As measured, CdO (rock-salt, Fm-3m) at ambient pressure has a density of 8.15 g/cm³. Calculations on CdO [P63mc] (at 8 GPa) with DFT-PBEsol yield a length of lattice vector a of 3.570 Å, a unit cell dimension c of 11.04 Å, a calculated density of 6.996 g cm⁻³, a mean distance to the closest neighbouring atom of 2.143 Å, a minimum first-shell distance around Cd of 2.142 Å and a longest Cd–X distance (X = first-shell neighbor) of 2.178 Å.